Computed values

Formula  Symmetry  Case  Functional  Remark  Harmonic average of the effective mass of holes over crystal directions [m_e]
MgO  -  +1% strain applied along the [111] axis  PBEsol+D3  -  0.873
HfTiO4  C2/m  -1.5% strain applied along the [010] axis  DFT-PBEsol  doubtful  1.116
WMo3S8  -  sheet  DFT-PBEsol  -  0.527
Sr2HfSnO6  P4/m  -  DFT-PBE  -  1.190